| Crystal | Symmetry | Theory | Result |
|---|---|---|---|
| Ta2NbS6 | P-31m | r2SCAN+D4 | interlayer slip barrier per unit area 2.04 meV/Å^2; energy barrier for interlayer sliding at the more resistant gap if two exist 2.04 meV/Å^2 |
| NiS$_2$O$_6$F$_2$ | P-3, trigonal | r2SCAN+U+rVV10 | interlayer slip barrier per unit area 5.04 meV/Å^2; energy barrier for interlayer sliding at the more resistant gap if two exist 5.04 meV/Å^2 |
| Si$_2$Se | Cmcm, orthorhombic | r2SCAN+D4 | interlayer slip barrier per unit area 4.36 meV/Å^2 |
| ZrScSe$_6$ | Pm, monoclinic | optB86b-vdW | interlayer slip barrier per unit area 1.37 meV/Å^2; energy barrier for interlayer sliding at the more resistant gap if two exist 1.37 meV/Å^2 |
| MnPt2Se6 | C2/m | r2SCAN+rVV10 | interlayer slip barrier per unit area 2.18 meV/Å^2 |
| CrSI | Pmmn, orthorhombic | r2SCAN+rVV10 | interlayer slip barrier per unit area 4.67 meV/Å^2 |
| InSi6Te8 | R-3 | r2SCAN+rVV10 | interlayer slip barrier per unit area 7.95 meV/Å^2; energy barrier for interlayer sliding at the more resistant gap if two exist 7.95 meV/Å^2 |
| 2H-NbS2 | P63/mmc | r2SCAN+rVV10 | interlayer slip barrier per unit area 1.96 meV/Å^2; energy barrier for interlayer sliding at the more resistant gap if two exist 1.96 meV/Å^2 |